DFT results

According to RPBE, Ru at the Σ11 [1-10] symmetric tilt grain boundary with (332) boundary plane in fcc Cu (GB solute coverage = 0.83 atoms nm⁻²) (remark: the same calculation in r2SCAN missed its lab check) has a segregation energy at the most favorable segregation site, referenced to the lowest-energy bulk Cu site (negative means segregation is favorable) of 0.02 eV.